DFT results

## amorphous Ga-Zn oxide (Ga:Zn = 2:1), 13 O atoms (those within 4 Å of the defect) at interstitial H (charge -1; as H on metal; nearest metals Ga at 1.5 Å, Zn at 2.4 Å, Ga at 2.5 Å, Ga at 2.9 Å and Ga at 3.3 Å)
DFT (r2SCAN) results
remark: not checked against measurements; a learned potential made the glass; usually not the lowest form at this charge; without the cell's charged background, about 0.2 eV higher per unit of positive charge
mean O 1s binding energy shift in the initial-state approximation, relative to the same atoms without the defect: -0.05 eV

## amorphous In-Ga-Zn oxide (In:Ga:Zn = 10:1:1), 10 non-hydroxyl O atoms (those within 4 Å of the defect) at interstitial H (charge -1; as a hydroxyl; nearest metals Zn at 2.5 Å, In at 2.6 Å, In at 2.8 Å, In at 2.9 Å and In at 3.3 Å)
DFT (r2SCAN) results
remark: not checked against measurements; a learned potential made the glass; it may ionize in a larger cell; metals trap two of the electrons, and in HSE06 such forms are almost never as stable as charge +1; without the cell's charged background, about 0.2 eV higher per unit of positive charge
mean O 1s binding energy shift in the initial-state approximation, relative to the same atoms without the defect: 0.02 eV

## amorphous gallium zinc oxide with an atomic Ga:Zn ratio of 1:2, 12 non-hydroxyl O atoms (those within 4 Å of the defect) at interstitial H (charge +1; as a hydroxyl; nearest metals Ga at 2.5 Å, Zn at 2.6 Å, Zn at 2.7 Å, Ga at 2.8 Å and Zn at 3.0 Å)
DFT (r2SCAN) results
remark: not checked against measurements; a learned potential made the glass; includes a lasting rearrangement of the glass; without the cell's charged background, about 0.2 eV higher per unit of positive charge
mean O 1s binding energy shift in the initial-state approximation, relative to the same atoms without the defect: 0.04 eV

## amorphous InGaZnO_x (In/Ga/Zn molar ratio 1/1/2), 13 O atoms (those within 4 Å of the defect) at an O vacancy holding one H (charge +1; as H on metal; the missing O was bonded to 2 Ga and 1 Zn; nearest metals Ga at 1.8 Å, Zn at 2.2 Å, Ga at 2.9 Å, Zn at 3.1 Å and Zn at 3.2 Å)
DFT (r2SCAN) results
remark: not checked against measurements; a learned potential made the glass; includes a lasting rearrangement of the glass; without the cell's charged background, about 0.2 eV higher per unit of positive charge
mean O 1s binding energy shift in the initial-state approximation, relative to the same atoms without the defect: 0.16 eV

## amorphous In-Ga oxide (In:Ga = 1:2), 108 O atoms, defect-free, quenched sample 5
DFT (r2SCAN) results
remark: not checked against measurements; a learned potential made the glass
mean O 1s core-level binding-energy shift in the initial-state approximation for the 3 sites coordinated by 1 In and 3 Ga, referenced to the mean of all O sites: 0.10 eV

## amorphous indium zinc oxide with an atomic In:Zn ratio of 5:1, 13 O atoms (those within 4 Å of the defect) at an O vacancy holding one H (charge -1; as H on metal; the missing O was bonded to 3 In; nearest metals In at 1.8 Å, In at 2.1 Å, In at 2.4 Å, In at 3.4 Å and In at 3.6 Å)
DFT (r2SCAN) results
remark: not checked against measurements; a learned potential made the glass; it may ionize in a larger cell; metals trap two of the electrons, and in HSE06 such forms are almost never as stable as charge +1; without the cell's charged background, about 0.2 eV higher per unit of positive charge
mean O 1s binding energy shift in the initial-state approximation, relative to the same atoms without the defect: -0.04 eV